HfNbN2 [P4/mmm] was studied in r²SCAN, where its ratio of the second-largest to the largest principal plasma energy equals 1, its solar absorption efficiency of a flat surface equals 15 %, its visible light transmission (VLT) at 10 nm film thickness equals 44 %, its negative of the ratio of the real to the imaginary part of the permittivity at 633 nm equals 3.14, its R(633 nm) equals 88 % and its reflectance contrast between polarisations at 633 nm equals 13 points.
Cr23C6-type Ni$_{20}$Al$_{3}$B$_{6}$ was studied in r²SCAN, where its ratio of the second-largest to the largest principal plasma energy equals 1, its solar absorption efficiency of a flat surface equals 39 %, its visible light transmission (VLT) at 10 nm film thickness equals 28.6 %, its negative of the ratio of the real to the imaginary part of the permittivity at 555 nm equals 0.24, its R(555 nm) equals 54 % and its reflectance contrast between polarisations at 555 nm equals 0 points.
Within r²SCAN, orthorhombic platinum monogermanide is found to have a ratio of the second-largest to the largest principal plasma energy of 0.88, a solar absorption efficiency of a flat surface of 45 %, a negative of the ratio of the real to the imaginary part of the permittivity at 1064 nm of 0.07, a R(1064 nm) of 55 % and a reflectance contrast between polarisations at 1064 nm of 18 points.
NiCu$_{6}$Zn$_{12}$ [R$\bar{3}$, #148] was studied in r2SCAN+rVV10, where its ratio of the second-largest to the largest principal plasma energy equals 1, its solar absorption efficiency of a flat surface equals 29 %, its visible light transmission (VLT) at 10 nm film thickness equals 16 %, its negative of the ratio of the real to the imaginary part of the permittivity at 1064 nm equals 0.58, its R(1064 nm) equals 75 % and its reflectance contrast between polarisations at 1064 nm equals 6 points.
Within r²SCAN, PrNi2Bi2 [P4/nmm] is found to have a ratio of the second-largest to the largest principal plasma energy of 1, a solar absorption efficiency of a flat surface of 44 %, a visible light transmission (VLT) at 200 nm film thickness of 0.00 %, a negative of the ratio of the real to the imaginary part of the permittivity at 555 nm of 0.10, a R(555 nm) of 52 % and a reflectance contrast between polarisations at 555 nm of 3 points.
LiTm$_{2}$Rh$_{3}$ [P$\bar{3}$m1, #164] was studied in r²SCAN, where its ratio of the second-largest to the largest principal plasma energy equals 1, its solar absorption efficiency of a flat surface equals 38 %, its visible light transmission (VLT) at 200 nm film thickness equals 0.00 %, its negative of the ratio of the real to the imaginary part of the permittivity at 555 nm equals 0.44, its R(555 nm) equals 58 % and its reflectance contrast between polarisations at 555 nm equals 0 points.
Pd$_{3}$Te [I$\bar{4}$, #82] was studied in r²SCAN, where its ratio of the second-largest to the largest principal plasma energy equals 0.70, its solar absorption efficiency of a flat surface equals 42 %, its visible light transmission (VLT) at 10 nm film thickness equals 30 %, its negative of the ratio of the real to the imaginary part of the permittivity at 633 nm equals 0.17, its R(633 nm) equals 55 % and its reflectance contrast between polarisations at 633 nm equals 3 points.
SmPdAl [Pnma, #62] was studied in r²SCAN, where its ratio of the second-largest to the largest principal plasma energy equals 0.88, its solar absorption efficiency of a flat surface equals 41 %, its visible light transmission (VLT) at 10 nm film thickness equals 25 %, its negative of the ratio of the real to the imaginary part of the permittivity at 633 nm equals 0.20, its R(633 nm) equals 58 % and its reflectance contrast between polarisations at 633 nm equals 11 points.
Within r²SCAN, ThCu$_{6}$Al$_{6}$ [Immm, #71] is found to have a ratio of the second-largest to the largest principal plasma energy of 0.84, a solar absorption efficiency of a flat surface of 36 %, a visible light transmission (VLT) at 10 nm film thickness of 16 %, a negative of the ratio of the real to the imaginary part of the permittivity at 633 nm of 0.09, a R(633 nm) of 62 % and a reflectance contrast between polarisations at 633 nm of 5 points.
Within r²SCAN, Tm$_{3}$Ni$_{3}$Al [Cmcm, #63] is found to have a ratio of the second-largest to the largest principal plasma energy of 0.64, a solar absorption efficiency of a flat surface of 38 %, a visible light transmission (VLT) at 10 nm film thickness of 28.2 %, a negative of the ratio of the real to the imaginary part of the permittivity at 555 nm of 0.19, a R(555 nm) of 53 % and a reflectance contrast between polarisations at 555 nm of 7 points.
Within r²SCAN, ZrZn$_{2}$Ge$_{2}$ [Cmcm, #63] is found to have a ratio of the second-largest to the largest principal plasma energy of 0.99, a solar absorption efficiency of a flat surface of 39 %, a visible light transmission (VLT) at 10 nm film thickness of 13 %, a negative of the ratio of the real to the imaginary part of the permittivity at 633 nm of 0.00, a R(633 nm) of 59 % and a reflectance contrast between polarisations at 633 nm of 9 points.
Within r²SCAN, Zr$_{5}$Zn$_{4}$ [P6$_{3}$/mcm, #193] is found to have a ratio of the second-largest to the largest principal plasma energy of 0.80, a solar absorption efficiency of a flat surface of 42 %, a visible light transmission (VLT) at 200 nm film thickness of 0.00 %, a negative of the ratio of the real to the imaginary part of the permittivity at 555 nm of 0.09, a R(555 nm) of 50 % and a reflectance contrast between polarisations at 555 nm of 2 points.
Sc4Mg3Co [P4/mmm] was studied in r²SCAN, where its ratio of the second-largest to the largest principal plasma energy equals 1, its solar absorption efficiency of a flat surface equals 42 %, its visible light transmission (VLT) at 10 nm film thickness equals 32 %, its negative of the ratio of the real to the imaginary part of the permittivity at 633 nm equals 0.25, its R(633 nm) equals 53 % and its reflectance contrast between polarisations at 633 nm equals 10 points.
Within r²SCAN, Th$_{3}$In [Pm$\bar{3}$m, #221] is found to have a ratio of the second-largest to the largest principal plasma energy of 1, a solar absorption efficiency of a flat surface of 28 %, a visible light transmission (VLT) at 10 nm film thickness of 13 %, a negative of the ratio of the real to the imaginary part of the permittivity at 633 nm of 0.42, a R(633 nm) of 71 % and a reflectance contrast between polarisations at 633 nm of 0 points.
Within r²SCAN, Hf6Sn2O [P4/mnc] is found to have a ratio of the second-largest to the largest principal plasma energy of 0.93, a solar absorption efficiency of a flat surface of 42 %, a visible light transmission (VLT) at 200 nm film thickness of 0.00 %, a negative of the ratio of the real to the imaginary part of the permittivity at 555 nm of 0.10, a R(555 nm) of 51 % and a reflectance contrast between polarisations at 555 nm of 2 points.
CuNb$_{2}$Te$_{4}$ [Pm, #6] was studied in r2SCAN+rVV10, where its ratio of the second-largest to the largest principal plasma energy equals 0.61, its solar absorption efficiency of a flat surface equals 59 %, its visible light transmission (VLT) at 10 nm film thickness equals 38 %, its negative of the ratio of the real to the imaginary part of the permittivity at 633 nm equals 0.00, its R(633 nm) equals 36 % and its reflectance contrast between polarisations at 633 nm equals 7 points.
Within r²SCAN, Ni$_{4}$Ge$_{3}$Si [P2$_{1}$/m, #11] is found to have a ratio of the second-largest to the largest principal plasma energy of 0.99, a solar absorption efficiency of a flat surface of 44 %, a visible light transmission (VLT) at 10 nm film thickness of 21 %, a negative of the ratio of the real to the imaginary part of the permittivity at 800 nm of 0.00, a R(800 nm) of 51 % and a reflectance contrast between polarisations at 800 nm of 11 points.
1T-niobium(IV) telluride [P$\bar{3}$m1, #164] was studied in r2SCAN+rVV10, where its ratio of the second-largest to the largest principal plasma energy equals 1, its solar absorption efficiency of a flat surface equals 56 %, its visible light transmission (VLT) at 10 nm film thickness equals 49 %, its negative of the ratio of the real to the imaginary part of the permittivity at 633 nm equals 0.00, its R(633 nm) equals 40 % and its reflectance contrast between polarisations at 633 nm equals 13 points.
Within r²SCAN, Y$_{3}$SnSe$_{2}$ [P$\bar{3}$m1, #164] is found to have a ratio of the second-largest to the largest principal plasma energy of 1, a solar absorption efficiency of a flat surface of 57 %, a visible light transmission (VLT) at 200 nm film thickness of 0.00 %, a negative of the ratio of the real to the imaginary part of the permittivity at 555 nm of 0.00, a R(555 nm) of 34 % and a reflectance contrast between polarisations at 555 nm of 5 points.
CaNiRuB$_{2}$ [C2/c, #15] was studied in r²SCAN, where its ratio of the second-largest to the largest principal plasma energy equals 0.71, its solar absorption efficiency of a flat surface equals 50 %, its visible light transmission (VLT) at 10 nm film thickness equals 28 %, its negative of the ratio of the real to the imaginary part of the permittivity at 633 nm equals 0.00, its R(633 nm) equals 50 % and its reflectance contrast between polarisations at 633 nm equals 9 points.
Within r²SCAN, ScAg2In4 [P4/mmm] is found to have a ratio of the second-largest to the largest principal plasma energy of 1, a solar absorption efficiency of a flat surface of 37 %, a visible light transmission (VLT) at 10 nm film thickness of 19 %, a negative of the ratio of the real to the imaginary part of the permittivity at 633 nm of 0.23, a R(633 nm) of 62 % and a reflectance contrast between polarisations at 633 nm of 0 points.
Within r²SCAN, Hf3Zn3C [Fd-3m] is found to have a ratio of the second-largest to the largest principal plasma energy of 1, a solar absorption efficiency of a flat surface of 46 %, a visible light transmission (VLT) at 10 nm film thickness of 26 %, a negative of the ratio of the real to the imaginary part of the permittivity at 633 nm of 0.02, a R(633 nm) of 54 % and a reflectance contrast between polarisations at 633 nm of 0 points.
Ca3Pt7Si4 [C2/m] was studied in r²SCAN, where its ratio of the second-largest to the largest principal plasma energy equals 0.98, its solar absorption efficiency of a flat surface equals 45 %, its visible light transmission (VLT) at 10 nm film thickness equals 29 %, its negative of the ratio of the real to the imaginary part of the permittivity at 633 nm equals 0.05, its R(633 nm) equals 52 % and its reflectance contrast between polarisations at 633 nm equals 4 points.
Ti$_{4}$Pd$_{15}$Au [P4/mmm, #123] was studied in r²SCAN, where its ratio of the second-largest to the largest principal plasma energy equals 1, its solar absorption efficiency of a flat surface equals 37 %, its visible light transmission (VLT) at 10 nm film thickness equals 12 %, its negative of the ratio of the real to the imaginary part of the permittivity at 633 nm equals 0.06, its R(633 nm) equals 67 % and its reflectance contrast between polarisations at 633 nm equals 2 points.